DFT results

The reaction Mo(PhEt)2 → C16H19Mo* + H* (by C-H scission, on the surface's metal atoms; Mo(PhEt)2 = bis(ethylbenzene)molybdenum) at a full inhibitor layer of trimethoxy(propyl)silane (bound by Si(nPr)(OMe)3 → SiC5H13O2* + CH3O*; 1.7 per nm²) on bare TiN(100) surface (1.78 nm² slab cell, gas phase at 10 Pa) was studied in transition-state theory on rev-vdW-DF2//r2SCAN+rVV10 (remark: not checked against measurements; an unconfirmed saddle; with estimated vibrations), where its log10 of the rate constant of the reaction from the adsorbed state in s⁻¹ (250 °C) equals -6.7. Within transition-state theory on HSE06-D3(BJ)//r2SCAN+rVV10, the reaction O-H* + RuO4 → O-RuO3(OH)* at a full inhibitor layer of acetic acid (bound by AcOH + OH* → C2H3O2* + H2O; 3.4 per nm²), less one molecule per cell, on non-crystalline SiO2 with 4.1 surface OH groups per square nanometer (1.45 nm² slab cell, gas phase at 10 Pa) (remark: not checked against measurements; one patch of a glass that a learned potential made; the slab has a lower form; with estimated vibrations) is found to have a log10 of the rate constant of the reaction from the adsorbed state in s⁻¹ (250 °C) of -1.5. The reaction Hf(NMe2)4 → C8H23HfN4* + H* (by C-H scission; Hf(NMe2)4 = tetrakis(dimethylamido)hafnium) at a full inhibitor layer of butylamine (bound by BuNH2 → C4H10N* + ½ H2; 2.5 per nm²) on clean Ru(0001) surface (1.57 nm² slab cell, gas phase at 10 Pa) was studied in transition-state theory on rev-vdW-DF2//r2SCAN+rVV10 (remark: not checked against measurements; with estimated vibrations), where its log10 of the rate constant of the reaction from the adsorbed state in s⁻¹ (250 °C) equals -1.1. Within transition-state theory on HSE06-D3(BJ)//r2SCAN+rVV10, the reaction O-[C3H9Si]* + HfCp(NMe2)3 → O-Hf(C5H5)(NMe2)2* + [C3H9Si]NMe2 (HfCp(NMe2)3 = (cyclopentadienyl)tris(dimethylamido)hafnium) at a full inhibitor layer of (dimethylamino)trimethylsilane (bound by SiMe3(NMe2) + H* → SiC3H9* + C2H7N; 2.5 per nm²) on non-crystalline HfO2 with 6.7 surface OH groups per square nanometer (1.19 nm² slab cell, gas phase at 10 Pa) (remark: not checked against measurements; a higher saddle may lie on the way; from a constrained structure, not a true saddle; one patch of a glass that a learned potential made; the true top may be higher; with estimated vibrations) is found to have a log10 of the rate constant of the reaction from the adsorbed state in s⁻¹ (250 °C) of -17.3. Within transition-state theory on rev-vdW-DF2//r2SCAN+rVV10, the reaction EtI → I* + C2H5* (EtI = iodoethane) on non-crystalline Al2O3 with 7.2 surface OH groups per square nanometer (1.11 nm² slab cell, gas phase at 10 Pa) (remark: this method missed its lab check on sticking probabilities; one patch of a glass that a learned potential made; other bonds change too; the slab has a lower form; with estimated vibrations) is found to have a log10 of the rate constant of the reaction from the adsorbed state in s⁻¹ (250 °C) of -0.3. The reaction [C2H5S]* + Hf(NMe2)4 → NMe2* + [C2H5S]Hf(NMe2)3 (Hf(NMe2)4 = tetrakis(dimethylamido)hafnium) at a full inhibitor layer of diethyl sulfide (bound by Et2S → C2H5S* + C2H5*; 2.7 per nm²) on clean W(110) surface (1.48 nm² slab cell, gas phase at 10 Pa) was studied in transition-state theory on rev-vdW-DF2//r2SCAN+rVV10 (remark: not checked against measurements; from a constrained structure, not a true saddle; the constraint may raise the top; with estimated vibrations), where its log10 of the rate constant of the reaction from the adsorbed state in s⁻¹ (250 °C) equals -11.8. Within transition-state theory on optB88-vdW//r2SCAN+rVV10, the reaction aniline → C6H6N* + H* (by C-H scission) on NiSi(010) (bare, space group Pnma, shortest axis b) (1.13 nm² slab cell, gas phase at 10 Pa) (remark: r2SCAN+rVV10 missed its lab check on sticking probabilities; the slab has a lower form; with estimated vibrations) is found to have a log10 of the rate constant of the reaction from the adsorbed state in s⁻¹ (250 °C) of 3.4. Within transition-state theory on HSE06-D3(BJ)//r2SCAN+rVV10, the reaction N-H* + Mo(MeCp)(CO)2(NO) → N-Mo(CO)2(NO)* + MeCpH (Mo(MeCp)(CO)2(NO) = dicarbonyl(methylcyclopentadienyl)(nitrosyl)molybdenum) at a full inhibitor layer of acetic acid (bound by AcOH + NH2* → C2H3O2* + NH3; 4.3 per nm²) on amorphous Si3N4 with 4.3 NH2 and 4.3 NH per nm² (1.16 nm² cell, gas at 10 Pa) (remark: not checked against measurements; its edge-sharing tetrahedra may be unusually reactive; one patch of a glass that a learned potential made; the slab has a lower form; with estimated vibrations) is found to have a log10 of the rate constant of the reaction from the adsorbed state in s⁻¹ (250 °C) of -15.6.